Calculated properties

| Crystal | Symmetry | Case | Method | Minimum distance between the two oxygen atoms [Å] |
|---|---|---|---|---|
| Sc6Y6ON11 | P1, triclinic | distant dopant pair | r2SCAN meta-GGA | 5.694 |